Calculated properties

Q: What does HSE06 give for SrNiN3 in C2/m?
A: The calculated smallest direct band-gap energy Eg,dir is 1.82 eV and the calculated band gap with SOC is 1.59 eV.

Q: What does r²SCAN shifted to the HSE06 gap give for Na2LaPuS4 in P2/m?
A: The calculated blueshift of the absorption onset from the bandgap is 0.33 eV, the direct absorption onset at α = 10 μm⁻¹ is 3.50 eV, the optical absorption coefficient for vertical transitions at a wavelength of 589 nm is 0.00 per μm and the η_max of an ideal 0.5 μm thick solar cell (direct transitions only) is 10.1 %.

Task: estimate the r²SCAN+U shifted to the HSE06 gap result for rhombohedral Fe3O24P6Sn2Ti in #146.
Answer: refractive index for 589 nm light polarised normal to the c axis 1.99 and refractive index n in the crystallographic c direction at λ = 589 nm 2.06

Task: estimate the r2SCAN result for tetragonal Ag2BaMg6 in #123.
Answer: V/N 25 Å³/atom

Q: What does r2SCAN give for monoclinic Ga2RuY in #11?
A: The incompressibility is 107 GPa.

Q: What does r2SCAN give for Sr2RhZn2 in C2/m?
A: The V/N is 26 Å³/atom.

Task: estimate the r2SCAN result for rhombohedral Cu9LaSr2 in #166.
Answer: color coordinate L* 80, a* 2, b* (CIELAB color) 5 and CIELAB chroma C* 6

Q: What does r2SCAN give for monoclinic STaV in #14?
A: The minimum V–S interatomic distance is 2.32 Å and the minimum Ta–S interatomic distance is 2.45 Å.

Q: What does r2SCAN give for monoclinic Al3La2Ni7 in #10?
A: The optical dielectric constant (real part, 633 nm) is -6.8 and the imaginary part of the dielectric function at 633 nm is 17.

Task: estimate the r2SCAN result for Ag5Zn3 in Cmmm.
Answer: V/N 16 Å³/atom

Q: What does r2SCAN give for monoclinic AsS2SiY4 in #10?
A: The volume-normalised absorption cross-section of a small spherical particle in water over 400–700 nm is 15 μm²/μm³ and the volume-normalised absorption cross-section of a small spherical particle in water over 700–1350 nm is 12 μm²/μm³.

Q: What does r2SCAN give for trigonal K3O9Os2Tm in #164?
A: The ΔEf is -1.9 eV per atom.